First-principles data

| compound | method | remark | result |
|---|---|---|---|
| one Ga atom on free-standing nanoporous graphene with a pore made by removing one carbon hexagon, its 6 rim atoms replaced by N | r²SCAN+rVV10 | not checked against measurements; leaving the opening costs more | energy barrier for passing through the monolayer from the landing site 0.11 eV |
| Cu single atom + 21.8° 5/7 tilt GB (B-B bonds) in free-standing h-BN monolayer | HSE06+rVV10 on r²SCAN+rVV10 geometries | not checked against measurements | energy barrier for penetration through the sheet from above, measured from the landing site 3.69 eV; crossing barrier from the lower face to the upper face, with the landed adatom as initial state 3.35 eV |
| one Cs atom on free-standing monolayer 1H-MoS2 with a 21.8° tilt boundary of pentagons and heptagons, with Mo-Mo bonds | rev-vdW-DF2 on r²SCAN+rVV10 geometries | not checked against measurements | energy barrier for passing through the monolayer from the landing site 8.15 eV |
| one Ti atom on free-standing monolayer 1H-MoS2 with two S vacancies, one in each face and as close as they can be | RPBE on r²SCAN+rVV10 geometries | not checked against measurements | energy barrier for passing through the monolayer from the landing site 3.79 eV |